InGaZnO4 (amorphous), Ga atom (bonded to 4 O; 2.25 Å from the defect) at interstitial H (charge -1; as a hydroxyl; nearest metals Ga at 2.2 Å, Ga at 2.5 Å, Ga at 2.7 Å, Zn at 2.8 Å and In at 3.0 Å)
functional: DFT (r2SCAN)
remark: not checked against measurements; a learned potential made the glass; metals trap two of the electrons, and in HSE06 such forms are almost never as stable as charge +1; includes a lasting rearrangement of the glass; without the cell's charged background, about 0.2 eV higher per unit of positive charge; with the core hole its sign may differ
initial-state Ga 1s binding-energy shift (relative to its element's mean in the defect-free film): -0.27 eV
initial-state Ga 1s binding-energy shift (relative to the same atom without the defect): -0.48 eV

gas-phase fragmentation [GeH3F]⁺ (rearranged structure) → [GeH2F]⁺ + H
functional: ωB97M-V//ωB97X-D3(BJ)
remark: not checked against measurements
dissociation energy at 0 K: 1.70 eV

gas-phase reaction WO2I2 → WO2I + I
functional: a collision-limit estimate on CCSD(T)//PBE0-D3(BJ) with Lindemann falloff
remark: not checked against measurements
log10 of an upper bound on the rate constant in s⁻¹ (300 °C, in 100 Pa of N2): -12.8

amorphous phase of In-Ga-Zn-O with 3:1:1 cation stoichiometry, In atom (bonded to 6 O at 2.11 to 2.23 Å), defect-free, quenched sample 4
functional: HSE06 on r2SCAN geometries
remark: such values missed their lab check, which had only other elements; a learned potential made the glass
quadrupole coupling C_Q of ¹¹⁵In: 180 MHz

bond scission in CHC* to give CH* and C* on the RhSi(011) slab terminated by Si atoms (structure type MnP, bulk cell with b < a < c)
functional: r2SCAN+rVV10//rev-vdW-DF2
remark: the same calculation in rev-vdW-DF2 missed its lab check
activation barrier from the adsorbed reactant: 2.96 eV

extra H atom at an interstitial site near the amorphous Al2O3/amorphous SiO2 interface, 2.5 Å into the amorphous Al2O3 from interface 2, bonded to 1 O at charge +1, bonded to 2 Al at charge -1
functional: hybrid DFT (HSE06)
remark: one site in one model; shallow levels aren't counted; its depth differs with its charge
stable charge with the Fermi level at the VBM of amorphous Al2O3: 1 e
stable charge with the Fermi level at the CBM of amorphous Al2O3: -1 e

gas-phase reaction SnMe3F → SnMe3 + F
functional: ωB97M-V//PBE0-D3(BJ)
bond dissociation enthalpy at 298 K: 519.2 kJ/mol
Gibbs energy of reaction at 298 K and 1 bar: 479 kJ/mol
Gibbs energy of reaction at 500 K and 1 bar: 450 kJ/mol
Gibbs energy of reaction at 700 K and 1 bar: 422 kJ/mol

Si27C18O45H54 supercell representing low-k OSG (SiCOH) with 2 terminal methyls per 3 Si, reaction Si-O + CH3OH → Si-OCH3 + H-O of one molecule with one Si-O bond, at one 1.62 Å bond picked as typical, with the attacked Si bonded to 4 O, and the leaving O to 2 Si at an angle of 145° to the bond
functional: PBE0-D3(BJ) on r2SCAN+rVV10 geometries
remark: barely checked against measurements; the glass is a bond-switching model; probably about 0.2 eV too low, to judge by coupled cluster on molecules
transition-state energy (relative to the free gas and the empty glass): 1.42 eV
activation barrier (from the molecule's lowest state beside the bond): 1.92 eV

an isolated pair of neutral Be and Se atoms, lowest electronic state found, positive if the Se end is positive
functional: scalar-relativistic r2SCAN
dipole moment (0.1 Å apart): 1.04 D
dipole moment (0.125 Å apart): 1.59 D
dipole moment (0.15 Å apart): 1.67 D
dipole moment (0.2 Å apart): 2.54 D
dipole moment (0.25 Å apart): 3.48 D
dipole moment (0.3 Å apart): 4.21 D

the reaction Mo(HI)NI2* → MoNI2* + HI* on Mo/N-terminated β-Mo2N(001)
functional: harmonic transition-state theory on RPBE//rev-vdW-DF2
remark: a lower path, on which other bonds change too, may exist; only an estimate, as no saddle converged
log10 of the forward rate constant in s⁻¹ (200 °C): 6.7
log10 of the forward rate constant in s⁻¹ (300 °C): 7.8
log10 of the forward rate constant in s⁻¹ (400 °C): 8.5
log10 of the backward rate constant in s⁻¹ (300 °C, per site at unit coverages): 5.0

ZrO2 + 3.12 at.% Ba (cation basis), orthorhombic Pbca, antipolar, with 1.56% of O sites empty to balance the dopant charge, stress-free, one quasi-random Zr31BaO63 cell
functional: DFT (PBEsol)
remark: not checked against measurements
calculated band gap (counting any defect levels): 3.72 eV

the gas-phase dissociative ionization e⁻ + BEtCl → BEt⁺ (rearranged) + Cl + 2 e⁻
functional: CCSD(T)//ωB97X-D3(BJ)
remark: not checked against measurements
thermochemical threshold energy at 0 K: 12.62 eV

TaSi2 (P6222, No. 180), zinc diffusion via vacancies, on Si's site, paired with a vacancy of Si
functional: DFT (r2SCAN)
Bader charge of Zn (in the lowest state): -0.11 e
magnetic moment of Zn (in the lowest state): 0.0 μB
relaxation volume (in the lowest state): 1.3 Å³
shortest Zn-Si distance (in the lowest state): 2.53 Å
shortest Zn-Ta distance (in the lowest state): 2.65 Å

one H2O molecule on suspended single-layer h-BN with a tetravacancy (one N plus its three neighbors) whose 6 edge atoms are substituted with O
functional: transition-state theory on rev-vdW-DF2 on r2SCAN+rVV10 geometries
remark: not checked against measurements; rough, by a factor of ten or more; no tunnelling
log10 of the rate of crossing the barrier through the sheet in s⁻¹ (per opening, from the gas at 1 bar, 25 °C): -6.0
log10 of the rate of crossing the barrier through the sheet in s⁻¹ (per opening, from the gas at 1 bar, 400 °C): -0.1

aqueous conversion of [Ba(HO2)(OH)(H2O)6] (distorted dodecahedral, singlet, ligand bound by 1 O, protonated at O) to [Ba(HO2)(OH)(H2O)3] (trigonal prismatic, singlet, ligand bound by 1 O and 1 OH, protonated at coordinated O), balanced by liquid water; ligand, in any protonation state: peroxide
functional: PBE0-D3(BJ)/SMD//B3LYP-D4 with no outer waters
remark: not checked against measurements
standard Gibbs energy change at 25 °C: -3.8 kJ/mol

gaseous TiH3, name: titanium trihydride
functional: r2SCAN-D4//ωB97X-D3(BJ)
remark: not checked against measurements
vertical ionization energy: 8.62 eV
adiabatic ionization energy (the cation is rearranged): 7.20 eV
vertical electron affinity: 0.89 eV
adiabatic electron affinity: 1.14 eV
anion vertical detachment energy: 1.39 eV